First-principles data

LaBi<sub>7</sub>Ti<sub>6</sub>O<sub>24</sub> (space group P1)
functional: r²SCAN
occupation n_6p per Bi atom: 1.3
DOS-weighted average of E − E<sub>VBM</sub> over occupied Bi 6p states: -3.64 eV
occupation n_3d per Ti atom: 2.0
DOS-weighted average of E − E<sub>VBM</sub> over occupied Ti 3d states: -3.19 eV
occupation n_2p per O atom: 4.9
DOS-weighted average of E − E<sub>VBM</sub> over occupied O 2p states: -2.47 eV